Computed values

r²SCAN+rVV10, with faces that a learned potential relaxed and DFT didn't gives tetragonal Cu2MgSiTe4 (I-42m) (face: (1 0 1)) an E_f (5 nm NP, from slabs relaxed by MLIP, not DFT) of -0.204 eV/atom.

r²SCAN+rVV10, with faces that a learned potential relaxed and DFT didn't predicts that tetragonal MgHgSi2P4 (I-4) has an E_f (5 nm NP, from slabs relaxed by MLIP, not DFT) of -0.153 eV/atom.